Simulation summary

## ZrSe₅ (021) (Cmcm), terminated by half a plane of Se, with Se beneath
r²SCAN+rVV10 results
azimuthally averaged tensile surface stress: 0.3 N/m

## YCrB4 (Pbam), (010) surface, ending in 2 B over Y
DFT-r2SCAN results
azimuthally averaged tensile surface stress: 0.3 N/m

## Mn₃Si (010) (Pmmn), terminated by half a plane of Mn, with MnSi beneath
DFT-r2SCAN results
azimuthally averaged tensile surface stress: 1.1 N/m

## Nb₇P₄ (010) (C2/m), Nb₇P₄-terminated, with Nb₇P₄ beneath
DFT-r2SCAN results
azimuthally averaged tensile surface stress: 1.8 N/m

## NiAuIn₂ (101̄1) (P3̄m1), terminated by half a plane of Ni, with In beneath
DFT-r2SCAN results
azimuthally averaged tensile surface stress: 0.3 N/m

## Sb₂TeSe₅ (100) (Cmcm), terminated by half a plane of Sb₂TeSe₅, with Sb₂TeSe₅ beneath
r²SCAN+rVV10 results
azimuthally averaged tensile surface stress: -0.1 N/m

## BaSrNi₄Ge₂ (0001) (P6̄m2), terminated by half a plane of Ba, with Ni beneath
DFT-r2SCAN results
azimuthally averaged tensile surface stress: 0.7 N/m

## westerveldite (FeAs), (100) surface, terminated by half a plane of Fe, with As beneath
DFT-r2SCAN results
azimuthally averaged tensile surface stress: 1.1 N/m

## NdCo₂B₂ (001) (I4/mmm), terminated by half a plane of Nd, with B beneath
DFT-r2SCAN results
azimuthally averaged tensile surface stress: 1.6 N/m

## Fe6GaGe (P4/mmm), (112) surface, ending in Fe6GaGe over Fe6GaGe
DFT-r2SCAN results
azimuthally averaged tensile surface stress: 2.8 N/m

## Cs2SrV4O12 (P4/mmm), (100) surface, ending in half a plane of CsSr over 4 O
DFT-r2SCAN results
azimuthally averaged tensile surface stress: -0.9 N/m

## D019 Fe₃Sn (0001), Fe₃Sn-terminated, with Fe₃Sn beneath
DFT-r2SCAN results
azimuthally averaged tensile surface stress: 3.1 N/m

## Fe₆Ge₅ (021) (C2/m), terminated by Ge (out of 3 Ge), with 2 Ge (out of 3 Ge) and 2 Fe beneath
DFT-r2SCAN results
azimuthally averaged tensile surface stress: 1.8 N/m

## DySI (013) (Pmmn), I-terminated, with S and Dy beneath
r²SCAN+rVV10 results
remark: 4f levels left out
azimuthally averaged tensile surface stress: 0.0 N/m

## YCo(CN)₆ (112̄0) (P6₃/mmc), terminated by 2 C, with 2 N and YCoC₂N₂ beneath
DFT-r2SCAN results
azimuthally averaged tensile surface stress: 0.2 N/m

## CaCo2F6 (P-31m), (10-10) surface, ending in half a plane of CaF2 over CoF2
r²SCAN+U results
azimuthally averaged tensile surface stress: -0.2 N/m

## MnU₂N₃ (001) (Immm), N-terminated, with U beneath
DFT-r2SCAN results
azimuthally averaged tensile surface stress: 4.9 N/m

## NbCrP (100) (Pnma), P-terminated, with Cr beneath
DFT-r2SCAN results
azimuthally averaged tensile surface stress: 2.6 N/m

## Ti3P-type Nb₃Si (001) (P4₂/n), terminated by Nb (out of NbSi), with Si (out of NbSi) and Nb beneath
DFT-r2SCAN results
azimuthally averaged tensile surface stress: 2.6 N/m

## Au₂InGa (100) (P2₁/m), Ga-terminated, with In beneath
DFT-r2SCAN results
azimuthally averaged tensile surface stress: 1.3 N/m

## KSrPS₄ (010) (Pnma), terminated by half a plane of S, with KSrPS₂ beneath
r²SCAN+rVV10 results
azimuthally averaged tensile surface stress: -0.1 N/m

## Mg₂Au (100) (Pnma), Mg-terminated, with Mg and Au beneath
DFT-r2SCAN results
azimuthally averaged tensile surface stress: 0.9 N/m

## MgCd₃Te₄ (102) (I4̄2m), MgCd₃Te₄-terminated, with MgCd₃Te₄ beneath
r²SCAN+rVV10 results
azimuthally averaged tensile surface stress: 0.3 N/m

## AgAuP₃ (010) (C2/m), terminated by half a plane of Ag, with 2 P beneath
DFT-r2SCAN results
azimuthally averaged tensile surface stress: -0.1 N/m

## Eu₂In (101) (Pnma), In-terminated, with Eu and 2 Eu beneath
DFT-r2SCAN results
azimuthally averaged tensile surface stress: 0.2 N/m

## Ga₂Te₅ (101) (I4/m), Te-terminated, with Ga beneath
r²SCAN+rVV10 results
azimuthally averaged tensile surface stress: -0.1 N/m

## La6P2Te3S (C2/m), (11-2) surface, ending in 3 La over P2Te3S
r²SCAN+rVV10 results
azimuthally averaged tensile surface stress: 1.0 N/m

## MgNbRu₂ (101) (P4/mmm), terminated by half a plane of Mg, with Ru beneath
DFT-r2SCAN results
azimuthally averaged tensile surface stress: 1.9 N/m

## WBe₂₂ (110) (Fd3̄m), terminated by half a plane of Be, with 2 Be and 5 Be beneath
DFT-r2SCAN results
azimuthally averaged tensile surface stress: 1.8 N/m

## Bi2GeS4 (Pnma), (100) surface, ending in S over Ge
r²SCAN+rVV10 results
azimuthally averaged tensile surface stress: 0.2 N/m

## tetragonal As₂O₅ (101), As-terminated, with O and O beneath
DFT-r2SCAN results
azimuthally averaged tensile surface stress: 0.3 N/m

## Ca₂MgPt₂ (011) (Immm), Ca-terminated, with Pt beneath
DFT-r2SCAN results
azimuthally averaged tensile surface stress: 0.8 N/m